{"formula": "KTl4Br5", "sg": "Immm, #71", "case": "S substitutional on Br (site 1 of 3), substituted fraction x = 1/15", "xc": "HSE06", "remark": "doubtful: it includes the strain energy of another functional's geometry", "substitution energy [eV]": 2.89}
{"formula": "rock-salt PbTe", "sg": "Fm-3m, #225", "case": "Zn substitutional on Pb, substituted fraction x = 1/16", "xc": "r²SCAN", "substitution energy [eV]": 0.59}